Computed values

With r2SCAN, we obtain for Sr₃CaAu (Cm) a J_s of 0.011 T and a spin polarization at E_F of -2 %.